Simulation summary

According to HSE06-D3(BJ)//r²SCAN+rVV10, the reaction Si-H* + MoO2Cl2 → Si-Cl* + MoHO2Cl on H/Si(110) (1 H on each first-layer Si) (surface cell area 1.25 nm²) (remark: not checked against measurements) has an E(adsorbed products) − E(separated reactants) of -0.12 eV, a ΔE_r for non-interacting reactants going to non-interacting products of 0.41 eV and an energy of desorption of the volatile product of 0.54 eV.
According to RPBE//rev-vdW-DF2, the reaction CH2N(CH2)CHCH* → CH2NCH2* + C2H2* on Ni-terminated δ-Ni2Si(100) (axes b < a < c) (remark: not checked against measurements) has a reaction energy for separately adsorbed reactants and products of -0.10 eV.
At the RPBE//rev-vdW-DF2 level, the reaction Rh(C2H4)2(acac)* + O* → Rh(CH3C(O)CHC(CH2)O)(C2H4)2* + OH* on Rh(211) (acac: acetylacetonate) (remark: this method puts whole depositions too far uphill) shows a reaction energy for separately adsorbed reactants and products of -1.06 eV.
According to r²SCAN+rVV10, the reaction O-H* + MoO2Cl2 → O-MoO2Cl* + HCl at a full inhibitor layer of CF3COOH (bound by CF3COOH + OH* → C2O2F3* + H2O; 3.6 per nm²) on a-Al₂O₃ (7.2 OH/nm²) (surface cell area 1.11 nm²) (remark: not checked against measurements; one patch of a glass that a learned potential made; other bonds change too; the slab has a lower form) has an E(adsorbed products) − E(separated reactants) of -0.19 eV and a ΔE_r for non-interacting reactants going to non-interacting products of 0.13 eV.